{"formula": "rock-salt GaN co-doped with 4.17 at.% Sr and 4.17 at.% Ge (cation basis)", "case": "stress-free, Ga44Sr2Ge2N48 SQS supercell, one configuration", "xc": "DFT-LDA", "remark": "the same calculation in r2SCAN+rVV10 missed its lab check", "energy relative to the wurtzite phase [meV per formula unit]": 811.6}
{"formula": "decomposition of SiICH3* into SiCH3* and I* over Si/Ti-terminated TiSi2(131) in the C54 phase (lattice constants ordered a < b < c)", "xc": "r²SCAN+rVV10//rev-vdW-DF2", "remark": "the same calculation in rev-vdW-DF2 missed its lab check", "activation barrier from the adsorbed reactant [eV]": 0.06}
{"formula": "Co at the coincidence interface of Mo(110) with N-terminated WC-type TaN(0001)", "case": "one solute atom per 1.05 nm², matched at 15:14 surface cells, rotated by 0.4°, TaN strained by 1.4% and -0.7%", "xc": "r2SCAN meta-GGA", "remark": "this method missed its lab check; an idealized interface, with no sites tried inside the TaN; the fracture surfaces are metastable", "Rice-Wang change in the work of separation per solute atom (negative if embrittling) (solute on the TaN fracture surface) [eV]": -0.54, "change in the work of separation per area (solute on the TaN fracture surface) [J/m²]": -0.08}
{"formula": "SiHI3 on the Co/Si-terminated (110) surface of CoSi2", "xc": "detailed balance with unit sticking on r²SCAN+rVV10//rev-vdW-DF2", "remark": "the same calculation in rev-vdW-DF2 missed its lab check on binding energies; some starts fell apart, so it may be short-lived", "log10 of the desorption rate constant in s⁻¹ (200 °C)": 5.2, "log10 of the desorption rate constant in s⁻¹ (300 °C)": 7.2, "log10 of the desorption rate constant in s⁻¹ (400 °C)": 8.7}
{"formula": "amorphous indium gallium oxide with an atomic In:Ga ratio of 1:1", "case": "Ga atom (bonded to 6 O; 3.48 Å from the defect) at interstitial H (charge -1; as H on metal; nearest metals In at 1.8 Å, In at 2.1 Å, In at 3.1 Å, Ga at 3.3 Å and Ga at 3.3 Å)", "xc": "HSE06 on r²SCAN geometries", "remark": "such values missed their lab check; a learned potential made the glass; usually not the lowest form at this charge; includes a lasting rearrangement of the glass", "quadrupole coupling C_Q of ⁷¹Ga [MHz]": -16.9}
{"formula": "CH3CH2OH adsorbed on Mo(110) precovered with 5.3 I per nm²", "case": "1.12 nm² cell", "xc": "rev-vdW-DF2", "remark": "the layer rearranges into a higher form than its reference, and a lower one may exist", "net Bader charge on the adsorbate [e]": -0.02, "work function change on adsorption [eV]": -0.45, "highest harmonic wavenumber of the adsorbate [cm-1]": 3467}
{"formula": "non-crystalline InGaZnO4 formed by cooling at 3 kelvin per picosecond", "case": "H atom (neighbours Zn at 1.56 Å (which has 3 O); nearest O at 2.57 and 2.69 Å) at an O vacancy holding one H (charge -1; as H on metal; the missing O was bonded to 1 In, 1 Ga and 1 Zn; nearest metals Ga at 1.6 Å, In at 1.9 Å, Zn at 1.9 Å, Ga at 3.2 Å and In at 3.5 Å)", "xc": "LAK on r²SCAN geometries", "remark": "such values missed their lab check, which had only other elements; a learned potential made the glass; metals trap two of the electrons, and in HSE06 such forms are almost never as stable as charge +1; includes a lasting rearrangement of the glass", "quadrupole coupling C_Q of ²H [MHz]": 0.063, "field-gradient asymmetry η": 0.08}
{"formula": "amorphous indium zinc oxide with an atomic In:Zn ratio of 2:1", "case": "O atom (bonded to 1 In and 3 Zn; 3.02 Å from the defect) at an O vacancy holding two H (charge 0; as two H on metals; the missing O was bonded to 1 In and 2 Zn; nearest metals Zn at 2.0 Å, In at 2.1 Å, Zn at 2.3 Å, In at 3.4 Å and In at 3.4 Å)", "xc": "LAK on r²SCAN geometries", "remark": "such values missed their lab check; a learned potential made the glass", "quadrupole coupling C_Q of ¹⁷O [MHz]": 2.51}
{"formula": "zinc-blende GaAs", "sg": "F-43m", "case": "Zn on Ga's site next to a vacancy of As, charge -1, spin 1/2, about Cs symmetry, nucleus: As with 4 Ga at 2.44 to 2.49 Å, 2.49 Å from the atom with the most spin, mean of 2 alike", "xc": "r²SCAN on HSE06 geometries", "remark": "this charge is never the stable one", "quadrupole coupling eQVzz/h of ⁷⁵As [MHz]": 26.0, "net spin on the atom (in its Voronoi cell) [electrons]": 0.059}
{"formula": "hydroxylated (0001) surface of hexagonal La2O3 with 10.0 OH groups per nm²", "case": "surface O atom (bonded to O and 5 La; 3.4 Å below the adsorbate-free surface's top heavy atom) beside reacted Cl2 (split into 2 × Cl (on La)), adsorbate coverage of 0.83 per nm²", "xc": "r²SCAN ΔSCF on r²SCAN+rVV10 geometries", "remark": "its lab check passed, but had no case like this; one of several forms of this termination; the surface is metastable, as it has a lower form; the substrate's O line converged slowly; other products may be lower", "initial-state part of the O 1s shift (relative to the substrate's own line) [eV]": 2.50}
{"formula": "amorphous In-Ga-Zn oxide (In:Ga:Zn = 5:1:6)", "case": "Zn atom (neighbours O at 1.99, 1.99, 2.12 and 2.41 Å; H at 1.69 Å; nearest metal In at 2.97 Å; 1.69 Å from the defect) at interstitial H (charge -1; as H on metal; nearest metals Zn at 1.7 Å, Zn at 1.9 Å, In at 2.3 Å, Zn at 2.5 Å and Zn at 3.1 Å)", "xc": "LAK ΔSCF on r²SCAN geometries", "remark": "not checked against measurements; a learned potential made the glass; usually not the lowest form at this charge; includes a lasting rearrangement of the glass; without the cell's charged background, about 0.2 eV higher per unit of positive charge", "core-level Zn 2p binding-energy shift (relative to its element's mean in the defect-free film) [eV]": 0.09}
{"formula": "periodic stack of TiO2 and SnO2 (100) layers sharing one rutile lattice", "case": "period of 7 + 1 cation planes, zero-stress cell, P2/m symmetry, axes of the ideal rutile cell, single domain, constant strain, T = 0 K", "xc": "DFT-LDA", "remark": "the same calculation in r2SCAN+rVV10 missed its lab check; the rutile cell can't hold a distortion that may lower it; functionals disagree on whether it's polar; undoped rutile TiO2 comes out much too soft", "permittivity between fields of ±1 MV/cm (normal to the layers)": 67.7, "polarization induced by 1 MV/cm (normal to the layers) [μC/cm²]": 5.90, "energy density stored at 1 MV/cm (normal to the layers) [J/cm³]": 2.96}
{"formula": "hafnium(IV) oxide", "sg": "Pca21, orthorhombic", "case": "complex formed by an Y atom occupying a Hf lattice site and an Al atom occupying a Hf lattice site, charge -1, spin 1/2, about C1 symmetry, nucleus: Hf with 7 O at 2.02 to 2.29 Å, 2.29 Å from the atom with the most spin", "xc": "PBEsol on HSE06 geometries", "remark": "this charge is never the stable one; the electron may be partly the host's own; the isotropic part lacks core polarization", "isotropic ¹⁷⁷Hf hyperfine coupling a [MHz]": -7.67, "axial ¹⁷⁷Hf hyperfine coupling b (A∥ = a + 2b) [MHz]": -0.15}
{"formula": "missing O atom near the interface of amorphous Al2O3 with amorphous SiO2", "case": "0.9 Å into the amorphous SiO2 from interface 1, total charge 0, reaction: Si-Si + a free H atom → Si• + H-Si, or a bridge of H", "xc": "r²SCAN+rVV10 + transition-state theory with a kT/h prefactor", "remark": "one path at one site in one model; not checked against measurements", "log10 of the zero-point-corrected reverse rate per second (at 125 °C)": 10.5, "log10 of the zero-point-corrected reverse rate per second (at 400 °C)": 11.7}
{"formula": "diffusion of the Sc self-interstitial along the coincidence interface of Al3Sc(111) with N-terminated wurtzite AlN(000-1)", "case": "periodic interface cell with 4:13 surface cells, 13.9° between the lattices, AlN strain 3.2% × 3.2%", "xc": "RPBE", "remark": "the same calculation in r2SCAN missed its lab check; an idealized interface; the defect's lowest form includes an antisite, and might come apart; a path might leave an antisite behind; may depend on the cell's width", "migration barrier (along [10-1]) [eV]": 2.54, "migration barrier (along [-12-1]) [eV]": 2.54, "migration barrier in the easiest direction minus the bulk's [eV]": 1.75, "migration barrier in the easiest direction minus the bulk's, plus the segregation energy [eV]": -1.93}
{"formula": "Ta5N6", "sg": "P63/mcm", "case": "neutral N vacancy, removed N referred to the pure element", "xc": "r²SCAN+rVV10 on rescaled r²SCAN geometries", "remark": "not checked against measurements; the real crystal is probably full of vacancies, unlike this ideal one", "formation energy [eV]": 2.71}